{"compound": "a-SiO2 with a surface OH coverage of 4.1 per nm²", "system": "HfCl4 adsorbed on a full inhibitor layer of methanesulfonic acid (bound by MeSO3H + OH* → CH3SO3* + H2O; 3.4 per nm²), less one molecule per cell,, 1.45 nm² supercell", "method": "transition-state theory on HSE06-D3(BJ)//r2SCAN+rVV10", "remark": "not checked against measurements; one patch of a glass that a learned potential made; the slab has a lower form; with estimated vibrations", "activation energy of non-dissociative desorption at 250 °C (Arrhenius) [eV]": 1.26, "base-10 logarithm of the rate constant for desorption of the intact molecule in s⁻¹ at 150 °C": 2.9, "base-10 logarithm of the rate constant for desorption of the intact molecule in s⁻¹ at 250 °C": 5.8, "base-10 logarithm of the rate constant for desorption of the intact molecule in s⁻¹ at 350 °C": 7.7}
{"compound": "cubic diamond (C)", "system": "substitutional Al dopant (Al_C), +1 charge state with 2 unpaired e⁻", "method": "r2SCAN + T-matrix", "remark": "not checked against measurements; leaves out scattering by the defect's spin or reorientation; rough, as its spin state depends on the k-points; sensitive to a small gap between the defect's levels", "resonance frequency for phonon scattering [THz]": 11}
{"compound": "the reaction AlHCl2* → AlCl2* + H* on Al-terminated RuAl(100)", "method": "optB88-vdW//rev-vdW-DF2", "remark": "this method puts whole depositions too far uphill", "ΔE_r (each adsorbed species calculated separately) [eV]": 0.84}
{"compound": "the gas-phase dissociative ionization e⁻ + AuMe(PMe3) → Au(PMe3)⁺ + CH3 + 2 e⁻", "method": "ωB97M-V//ωB97X-D3(BJ)", "remark": "not checked against measurements", "thermochemical threshold at 0 K [eV]": 8.81}
{"compound": "single O2 molecule in an interstitial position in amorphous 1:5 Ga-Zn oxide", "system": "cavity-adjacent position occupied in the 0 charge state by spin-triplet O2, with a 2.38 Å Zn–O bond and the second O uncoordinated by metal", "method": "HISS", "remark": "a learned potential made the glass; not checked against measurements, and a related check on crystals missed; one site in one model", "(0/−) CTL below the CBM [eV]": 1.68}
{"compound": "amorphous In-Ga-Zn-O (In:Ga:Zn = 4:2:3)", "system": "Zn atom (bonded to 4 O; 3.52 Å from the defect) at an O vacancy (charge +2; the missing O was bonded to 1 In, 1 Ga and 2 Zn; nearest metals Zn at 2.1 Å, In at 2.5 Å, Ga at 2.6 Å, Zn at 2.7 Å and Zn at 3.5 Å)", "method": "r²SCAN", "remark": "such values missed their lab check; a learned potential made the glass; includes a lasting rearrangement of the glass", "⁶⁷Zn quadrupolar coupling constant C_Q [MHz]": 13.8, "asymmetry parameter of the nuclear quadrupole interaction": 0.46}
{"compound": "acetylacetone (enol) adsorbed on bare θ-TaN(0001), ending in Ta", "system": "molecular adsorption, coverage 1.12 nm⁻²", "method": "r2SCAN+rVV10", "remark": "the surface is metastable, as it has a lower form", "surface distortion energy [eV]": 0.25, "adsorbate distortion energy [eV]": 5.13, "interaction energy of the deformed adsorbate and surface [eV]": -9.69, "nonlocal dispersion component of E_ads [eV]": -0.74}
{"compound": "the reaction cyclo[CH(O)CHCHCHCH]* → cyclo[CCH(O)CHCHCH]* + H* on Rh(211)", "method": "r2SCAN+rVV10//rev-vdW-DF2", "remark": "the same calculation in rev-vdW-DF2 missed its lab check; the slab's lower magnetic state isn't used", "reaction barrier measured from the adsorbed reactant [eV]": 0.53}
{"compound": "Nb at the coincidence interface of Mo(110) with Ru(0001)", "system": "one solute atom per 1.05 nm², matched at 15:16 surface cells, rotated by 24.7°, Ru strained by 3% and 0.9%", "method": "RPBE", "remark": "the same calculation in r2SCAN missed its lab check; an idealized interface, with no sites tried inside the Ru", "Rice-Wang change in work of separation per solute atom, solute on the Mo fracture surface (negative if embrittling) [eV]": -0.03}
{"compound": "bare Ru(0001) slab", "system": "reaction Hf(NEtMe)4 → Hf(NEtMe)3* + NEtMe* (Hf(NEtMe)4 = tetrakis(ethylmethylamido)hafnium) at a full inhibitor layer of trimethoxy(propyl)silane (bound by Si(nPr)(OMe)3 → SiC6H15O3* + ½ H2; 1.9 per nm²), 1.57 nm² slab cell, gas phase at 10 Pa", "method": "transition-state theory on optB88-vdW//r2SCAN+rVV10", "remark": "not checked against measurements; the inhibitors move aside, over an unknown barrier; with estimated vibrations", "log10 of the first-order rate constant for reaction of the adsorbed species, in s⁻¹, at 250 °C": -15.6}
{"compound": "amorphous In-Ga-Zn-O (In:Ga:Zn = 1:3:2)", "system": "Ga atom (bonded to 4 O at 1.81 to 1.90 Å) (the lower in coupling of 2 such), defect-free quenched configuration #2", "method": "LAK on r2SCAN geometries", "remark": "such values missed their lab check; a learned potential made the glass", "gallium-71 quadrupolar coupling C_Q [MHz]": -11.0}
{"compound": "intermediate in the gas-phase exchange of ligands between RhCl(PF3)2 and AlI3 to give RhI(PF3)2 and AlClI2", "system": "singlet state, old and new bonds both present", "method": "ωB97M-V//ωB97X-D3(BJ)", "remark": "not checked against measurements", "H(298 K) − ΣH(free reactants, 298 K) [kJ/mol]": -203.9}
{"compound": "GaF3(01-12) at its fivefold site", "system": "reaction Ga* + 3 F* + CH3OH(g) → Ga vacancy + GaF2(OCH3)(g) + HF(g) at a top Ga atom (originally bonded to 5 F), 2.01 nm² cell", "method": "HSE06-D3(BJ)//r2SCAN+rVV10", "remark": "r2SCAN+rVV10 missed its lab check on which materials etch", "overall ΔE per removed atom [eV]": 4.43}
{"compound": "interstitial Cl in a stack of a-SiO2 between Ru(0001) electrodes, O-enriched by 1.1 per nm²", "system": "distance to the outermost electrode plane 1.9 Å, interface 1, sheet density 10.5×10¹³ cm⁻²", "method": "GGA-PBEsol", "remark": "one site in one model; only its sign was checked against measurements", "shift in electron barrier height (positive if the EWF increases) [eV]": -0.07}
{"compound": "monoclinic InGaZnO4", "space_group": "P2/m", "system": "Zn–H defect pair (Zn_Ga–H_i), ordered cations, spin moment of 1 μB in the +1 charge state and 0 μB in the 0 charge state", "method": "HSE06 + one-dimensional multiphonon theory", "remark": "other routes probably dominate; such values missed their lab check badly, and real capture can be far faster", "direct multiphonon electron capture cross-section at 300 K, charge state +1 [cm²]": 1.1e-23, "direct multiphonon electron capture cross-section at 450 K, charge state +1 [cm²]": 3.3e-22, "electron capture coefficient C_n at 300 K by direct multiphonon capture, initial charge state +1 [cm³/s]": 2.6e-16, "activation energy of the electron capture cross-section near 300 K, charge state +1 [eV]": 0.21}
{"compound": "the reaction 1/4 Mo(s) + MoO2F2(g) → 3/4 MoO2(s) + 1/2 MoOF4(g)", "method": "rev-vdW-DF2", "remark": "this method missed its lab check, putting depositions too far uphill", "reaction energy (electronic) [eV]": -1.27, "Δ_rG at 200 °C, p_i = 1 bar for every gas [eV]": -0.66, "Δ_rG at 300 °C, p_i = 1 bar for every gas [eV]": -0.54, "Δ_rG at 400 °C, p_i = 1 bar for every gas [eV]": -0.43}